Simulation summary

| Compound | Space group | Case | Functional | Remark | Result |
|---|---|---|---|---|---|
| Cr3PtN | Pm-3m | no spin | PBEsol | - | density of states within about 0.4 eV of the Fermi energy 1.252 states/eV per atom; E − E(FM start) 1.11 meV per Cr atom |
| cubic ZrTiCaBaO<sub>6</sub> | #216 | on the lattice of SrCaTiZrO6 | PBE | doubtful | hole eff. mass (directional harmonic avg.) 1.234 m0 |